r2SCAN+rVV10 with HSE06 band edges predicts that Pnma SrRuO3(101) on F-43m BN(100) (remark: this method failed a lab check: a barrier's change between two metals on one substrate) has an electron Schottky barrier of 4.43 eV and a hole Schottky barrier of 1.37 eV. r2SCAN+rVV10 gives trigonal SrMg₂Bi₂(10-11) covered by cubic MgPd(100) (remark: this method failed a lab check: work of separation) a work of separation of 1.66 J/m². r2SCAN+rVV10 gives rhombohedral YOF(0001) covered by hexagonal ZrNi₃(10-10) (remark: this method failed a lab check: work of separation) a work of separation of 0.87 J/m². r2SCAN+rVV10 gives cubic BaS(100) covered by rock-salt LiH(100) a work of separation of 0.39 J/m², a shortest interatomic distance across the interface of 2.46 angstrom and an interface dipole potential step ΔV of 0.33 eV. r2SCAN meta-GGA predicts that HfZr on top of Al₂O₃ (remark: a learned potential made the glass; this method failed a lab check: effective work function on HfO₂) has an EWF of 3.693 eV. r2SCAN+rVV10 with HSE06 band edges gives a bcc Na(110) contact on orthorhombic InGaN₂(110) [wurtzite (10-10)] (remark: this method failed a lab check: a barrier's change between two metals on one substrate) an electron Schottky barrier of -0.21 eV and a hole Schottky barrier of 1.81 eV. r2SCAN meta-GGA gives the IrGe–Ge(100) interface a specific interfacial energy of 0.91 J/m². r2SCAN with HSE06 band edges gives the YIn₃–CdZnTe₂(001) interface (remark: this method failed its lab check) an electron Schottky barrier of 0.21 eV and a hole Schottky barrier of 1.27 eV.